{"formula": "solid Al(hmds)2(C7H13N)H (C7H13N has SMILES C1CN2CCC1CC2)", "case": "molecular crystal, space group P-1, 2 formula units per primitive cell, hypothetical packing copied from the Ga analogue", "xc": "r2SCAN-D4//rev-vdW-DF2", "remark": "the same calculation in rev-vdW-DF2 missed its lab check on differences between like compounds; melting and decomposition are ignored; this method overstates metal-organics' vapor pressures, on average over tenfold", "log10 of the vapor pressure in Pa at 25 °C": -5.3, "log10 of the vapor pressure in Pa at 200 °C": 2.9, "log10 of the vapor pressure in Pa at 250 °C": 4.2, "log10 of the vapor pressure in Pa at 300 °C": 5.3, "equilibrium sublimation temperature at p = 1 Torr [K]": 449}
{"formula": "solid Pt(C8H8NO)2 (C8H8NO has SMILES CC([O-])=Cc1ccccn1)", "case": "molecular crystal, space group P21/c, 2 formula units per primitive cell, hypothetical packing copied from the Pd analogue", "xc": "PBE0-D4//rev-vdW-DF2", "remark": "the same calculation in rev-vdW-DF2 missed its lab check on differences between like compounds; melting and decomposition are ignored; this method overstates metal-organics' vapor pressures, on average over tenfold", "log10 of the vapor pressure in Pa at 25 °C": -6.9, "log10 of the vapor pressure in Pa at 175 °C": 1.3, "log10 of the vapor pressure in Pa at 225 °C": 3.0, "log10 of the vapor pressure in Pa at 275 °C": 4.3, "equilibrium sublimation temperature at p = 1 Torr [K]": 471}
{"formula": "solid gallium hexafluoroacetylacetonate, Ga(hfac)3", "case": "molecular crystal, space group P21/c, 4 formula units per primitive cell, hypothetical packing copied from the Cr analogue", "xc": "PBE0-D4//rev-vdW-DF2", "remark": "the same calculation in rev-vdW-DF2 missed its lab check on differences between like compounds; melting and decomposition are ignored; this method overstates metal-organics' vapor pressures, on average over tenfold; a very soft mode may overstate the entropy and pressure", "log10 of the vapor pressure in Pa at 0 °C": 1.7}
{"formula": "solid Hf(C8H13O3)2(OiPr)2 (C8H13O3 has SMILES CC([O-])=CC(=O)OC(C)(C)C)", "case": "molecular crystal, space group C2/c, 2 formula units per primitive cell", "xc": "rev-vdW-DF2", "remark": "this method missed its lab check on differences between like compounds; melting and decomposition are ignored; this method overstates metal-organics' vapor pressures, on average over tenfold; this functional's sublimation energies depend on the pseudopotentials", "log10 of the vapor pressure in Pa at 100 °C": 0.0}